Calculated properties

## CdZn2HgSe3Te in Cc
DFT (r2SCAN) results
calculated bandgap: 0.66 eV